Computed values

1. Cs<sub>5</sub>BiMo<sub>4</sub>O<sub>16</sub> in C2/c, point defect Bi<sub>Mo</sub>, site (0.21, 0.31, 0.64), multiplicity 8, Wyckoff letter f: r2SCAN with HSE06 band edges trap level E<sub>t</sub> − E<sub>v</sub> (+2/+3) 0.99 eV
2. Li(110) on ZrC(110) (rock salt structure): r2SCAN+rVV10 ideal work of separation (W<sub>sep</sub>) 2.03 J m⁻², min(W<sub>sep</sub>, 2γ_metal) 1.10 J m⁻², contact angle θ 0 °
3. KHgCo<sub>2</sub>Cl<sub>8</sub> in P-1: r2SCAN+U+rVV10 electric field gradient V<sub>zz</sub> at Hg 8.56 ×10²¹ V/m², EFG asymmetry (Hg) 0.59
4. ZnTe in P6<sub>3</sub>mc, holes: r2SCAN + SOC largest ratio of power factor to scattering time at room temperature 4.4 ×10¹⁰ W/(m K² s), largest ratio of power factor to scattering time at 600 K 11 ×10¹⁰ W/(m K² s), largest ratio of power factor to scattering time at 900 K 20 ×10¹⁰ W/(m K² s)
5. KZn(CO3)F in P-6c2, no. 188, temperature: 300 K: r²SCAN single-grain lattice thermal conductivity κ<sub>l</sub> (c axis, 100 nm grain) 2.1 W/m·K
6. Ag2HgGeS4 in Pc: r²SCAN Ag RMS displacement per axis at 0 K 0.058 angstrom, Hg RMS displacement per axis at 0 K 0.049 angstrom, Ge RMS displacement per axis at 0 K 0.043 angstrom, S RMS displacement per axis at 0 K 0.055 angstrom
7. CuRhF<sub>6</sub> in R-3, at T = 300 K: r²SCAN phonon thermal conductivity 11 W/m·K, κ<sub>lat</sub> without phonon-isotope scattering 11 W/m·K, polycrystalline lattice thermal conductivity (100 nm grain size) 7.7 W/m·K, phonon thermal diffusivity D<sub>ph</sub> 3.6 mm²/s, isochoric volumetric heat capacity 2.97 MJ/(m³ K), heat-capacity-weighted anharmonic linewidth-to-frequency ratio in percent 2.4
8. HgVO<sub>3</sub> in P-1: r2SCAN + SOC S (undoped, highest-σ direction, 900 K) 984 uV/K, 900 K undoped thermopower along the axis of second-highest σ -655 uV/K, intrinsic S at T = 900 K along the principal axis with the smallest σ -609 uV/K
9. Mg<sub>2</sub>Ir<sub>6</sub>B in Fm-3m: r²SCAN electric field gradient V<sub>zz</sub> at Ir -18.6 ×10²¹ V/m², EFG asymmetry (Ir) 0.00, size of the Ir NMR quadrupolar coupling C<sub>Q</sub> 366 MHz, highest ν<sub>NQR</sub>(Ir) 183 MHz
10. CeMoF<sub>6</sub> in P312: HSE06 largest sphere-integrated Mo moment magnitude 1.76 μ_B, largest sphere-integrated Ce moment magnitude 0.94 μ_B
11. MnCuP in Pnma: r2SCAN + SOC magnetocrystalline anisotropy K 0.25 MJ/m³, MCA energy 0.063 meV per magnetic atom
12. FePt<sub>2</sub>Au in R-3m, 197Au Mössbauer effect: r²SCAN quadrupole splitting ΔE<sub>Q</sub> of Au 0.50 mm/s, electric field gradient V<sub>zz</sub> at Au 4.71 ×10²¹ V/m², EFG asymmetry (Au) 0.00